{"formula": "Ca3SiO", "sg": "Imma", "case": "Na substituting for Ca (11-fold site), 1 in 18", "xc": "DFT (PBEsol)", "substitution energy E_sub [eV]": 1.24}
{"formula": "monoclinic WP2", "sg": "#12", "case": "Cd_{W} center, site fraction 1/12", "xc": "r2SCAN+SOC", "remark": "doubtful: it includes the strain energy of another functional's geometry", "substitution energy E_sub [eV]": 3.40}
{"formula": "Mg2CdZnO4", "sg": "P3m1", "case": "F substituting for O (next to 1 Cd and 3 Zn), 1 in 16", "xc": "DFT (r2SCAN)", "substitution energy E_sub [eV]": -0.14}
{"formula": "Mg6PtIn2", "sg": "P31m", "case": "Cd substituting for In, 1 in 12", "xc": "DFT (PBEsol)", "substitution energy E_sub [eV]": 0.11}
{"formula": "monoclinic Hf4Zr3N8", "sg": "#12", "case": "Mo_{Zr} center (site 2 of 2), site fraction 1/6", "xc": "DFT (r2SCAN)", "substitution energy E_sub [eV]": 3.57}
{"formula": "tetragonal CrIr8", "sg": "#139", "case": "Au_{Ir} center (next to 1 Cr and 11 Ir), site fraction 1/24", "xc": "vdW-DF2", "remark": "doubtful: it includes the strain energy of another functional's geometry", "substitution energy E_sub [eV]": 1.13}
{"formula": "Si", "sg": "Ia-3", "case": "Cr substituting for Si, 1 in 64", "xc": "DFT (r2SCAN)", "substitution energy E_sub [eV]": 1.47}
{"formula": "tetragonal MgGeAs2", "sg": "#122", "case": "Mo_{Mg} center, site fraction 1/8", "xc": "DFT (PBEsol)", "substitution energy E_sub [eV]": 2.80}
{"formula": "tetragonal CsK4CuO2Se", "sg": "#123", "case": "N_{O} center, site fraction 1/8", "xc": "r2SCAN+D3(BJ)", "substitution energy E_sub [eV]": 4.58}
{"formula": "tetragonal La5GaTe8", "sg": "#82", "case": "Sr_{La} center (site 2 of 2), site fraction 1/10", "xc": "hybrid DFT (HSE06)", "remark": "doubtful: it includes the strain energy of another functional's geometry", "substitution energy E_sub [eV]": 1.34}
{"formula": "trigonal Ta2WSe4Te2", "sg": "#156", "case": "S_{Te} center (site 1 of 2), site fraction 1/8", "xc": "r2SCAN+rVV10", "substitution energy E_sub [eV]": -1.35}
{"formula": "orthorhombic Sr2Cu3ZnSn4", "sg": "#21", "case": "In_{Sn} center (site 1 of 3), site fraction 1/12", "xc": "PET-MAD-S 1.6 (machine-learned potential)", "substitution energy E_sub [eV]": 0.00}